Calculated properties

Calculations on thermal ALD of NiSi on Ni/Si-terminated NiSi(010) (axes b < a < c) from Ni(iPr-amd)2, then SiCl4, then H2 (doses: 10 Pa for 2 s then 100 Pa for 10 s then 100 Pa for 10 s, with 5 s purges, iPr-amd: N,N'-diisopropylacetamidinate) with a mean-field microkinetic model on optB88-vdW//rev-vdW-DF2 (worse than guessing on published processes) (remark: this model missed its lab check; growth from the precursor alone may be false; the precursor already loosens a ligand as it lands; the model has no sink for the precursor's carbon, so any that stays limits growth; saturation is unsure, as dense layers rebuild the surface; no growth of NiSi, with solid Si3N4 favoured; that may be false, as this functional puts deposition too far uphill) yield a net Ni deposition per ALD cycle at 100 °C of 0.00 atoms/nm², a net Si deposition per ALD cycle at 100 °C of 0.00 atoms/nm², a net Ni deposition per ALD cycle at 200 °C of 0.00 atoms/nm² and a net Si deposition per ALD cycle at 200 °C of 0.00 atoms/nm².
Calculations on an In atom (with a share of the trapped electrons; neighbours O at 2.13, 2.27, 2.31, 2.46 and 2.53 Å; nearest metal Ga at 2.64 Å; 1.68 Å from the defect) at an O vacancy (charge 0; the missing O was bonded to 2 In and 1 Ga; nearest metals Ga at 1.6 Å, In at 1.7 Å, In at 2.7 Å, In at 2.9 Å and Ga at 3.4 Å) in a-InGaO (In:Ga = 1:2) with r²SCAN (remark: not checked against measurements; a learned potential made the glass; with the core hole its sign may differ) yield an initial-state In 1s core-level binding energy shift relative to the In average in the defect-free film of 0.57 eV and an initial-state ΔBE(In 1s) vs. the same atom without the defect of 0.56 eV.
Calculations on gaseous Ge(NMe2)3 (name: tris(dimethylamido)germanium) with binary-encounter-Bethe (BEB) theory on Hartree-Fock orbitals with an ωB97M-V threshold (remark: this method missed its lab check) yield a peak value of the total electron ionisation cross-section Q_ion of 26.5 Å².
Calculations on Co replacing Si in 3C-SiC in No. 216 (3C polytype, charge 0, spin 1/2, about Cs symmetry, nucleus: Co with 4 C at 1.93 to 1.94 Å, part of the defect and with the most spin) with PBEsol on HSE06 geometries (remark: not checked against measurements; another electronic state than HSE06's) yield a quadrupolar coupling constant CQ of ⁵⁹Co of -74.2 MHz.
Calculations on the band of the S-H stretch of weakly hydrogen-bonded SH2 bonded to Zn (the higher in wavenumber of 2 such; one mode per cell) at the reacting site before the step S-H* + HfCl4 → S-HfCl3* + HCl on ZB ZnS(110) at a coverage of 1 H₂S per top-layer Zn (2/3 as H₂S*, 1/3 as SH* + H*) (1.2 nm² cell) with rev-vdW-DF2 yield a harmonic frequency ω of 2305 cm-1.
With r²SCAN, we obtain for a Zn atom (bonded to 4 O; 3.36 Å from the defect) at an O vacancy (charge 0; the missing O was bonded to 2 In and 1 Zn; nearest metals Zn at 1.2 Å, In at 1.9 Å, In at 2.1 Å, Zn at 3.2 Å and Zn at 3.4 Å) in amorphous In-Zn oxide (In:Zn = 1:3) (remark: such values missed their lab check; a learned potential made the glass) a C_Q (e²qQ/h) of ⁶⁷Zn of 24.0 MHz and an electric-field-gradient (EFG) asymmetry η of 0.72.
With DD-r²SCAN, we obtain for a pair made of a vacant O site and Ca replacing Hf in monoclinic HfO₂ in No. 14 (on the O site with 3 Hf neighbours at a mean 2.08 Å, net spin 0 μB at charge +2 and 1 μB at charge +1, in a metastable form at charge +2) (remark: may be a broken-symmetry spin state; one charge is never the lowest (negative U)) a ΔQ (+2/+1) of 3.48 amu^½ Å and a ΔR_max between charge states +2 and +1 of 0.15 Å.
Calculations on the first intermediate in HF-induced Si–Ge bond rupture in water for a Si(OH)₂F–GeH₃ cluster representing SiGe (3 further explicit waters, etchant at 1 mol/L, associative path; at this point: adduct) with ωB97M-V/SMD//B3LYP-D4 yield a WBI of the Si–Ge bond to the leaving group of 0.87, a central Si atomic charge (IAO) of 1.62 e and an IAO partial charge of the leaving germanium atom of 0.12 e.
With RPBE on r²SCAN geometries, we obtain for vacancy-mediated migration of Li in TaN in No. 187 (on Ta's site, paired with a vacancy of Ta) (remark: not checked against measurements; a structure wasn't relaxed in its final electronic state; activation energies built on it missed their lab check) a migration barrier within the (001) plane of 2.70 eV, an upper limit on the migration energy for diffusion in all three dimensions of 4.41 eV and an E_saddle,max (solute hops) − E_min (solute–vacancy pair) of 0.52 eV.
With LDA on r²SCAN+rVV10 geometries, we obtain for a shorted metal-ferroelectric-metal structure of Pca2_1 Hf₀.₅Zr₀.₅O₂(001) with Ti-terminated TiN(111) as top and bottom electrodes (8 cation planes thick, ordered alloy, rock-salt TiN strained to fit the film, abrupt single-domain model, polarization counted from cubic fluorite, with 1/2 O added for each outermost cation at its top interface, polarized away from the top interface) (remark: the same calculation in HSE06 missed its lab check; the film became distorted at an interface) an electron injection barrier at the electrode from which the polarization points away of 0.64 eV and a Φn (P pointing toward the interface) of 0.30 eV.
Calculations on a surface Al atom (bonded to 3 N, and to C of the adsorbate; 1.7 Å below the adsorbate-free surface's top heavy atom; Al-N 1.88 Å, Al-adsorbate C 2.13 Å) beside intact adsorbed GaMe3 on AlN(0001) with 3/4 ML of F (1 ML = one per top-layer Al atom) (coverage 1.00 per nm²) with PBEsol ΔSCF on r²SCAN+rVV10 geometries (remark: its lab check passed, but had no case like this; the slab has an unscreened polarization field; the slab's own field lowers the top's lines by roughly 0.55 eV against the substrate's; its calibration, in a metal, may not carry over; at best metastable, as a reacted form is lower; a bond of the surface opens) yield a BE(Al 2p3/2) relative to E_vac of the surface prior to adsorption (single-line experimental calibration) of 80.20 eV.
Calculations on an O atom (bonded to 3 In and 1 Zn; 3.97 Å from the defect) at interstitial H (charge -1; as a hydroxyl; nearest metals In at 2.4 Å, In at 2.5 Å, Zn at 2.6 Å, In at 2.7 Å and In at 2.8 Å) in amorphous In-Zn oxide (In:Zn = 2:1) with LAK on r²SCAN geometries (remark: such values missed their lab check; a learned potential made the glass; it may ionize in a larger cell; metals trap two of the electrons, and in HSE06 such forms are almost never as stable as charge +1; includes a lasting rearrangement of the glass; the sign means little, as η is near 1) yield a ¹⁷O quadrupole coupling constant (C_Q) of 2.46 MHz.